Calculations on Ba7Cd2Te8 (R-3m) with r2SCAN+rVV10 yield a volume of 41.2 Å³ per atom. With r²SCAN, we obtain for Dy10TiSi9O34 (Cm) a volume of 13.3 Å³ per atom.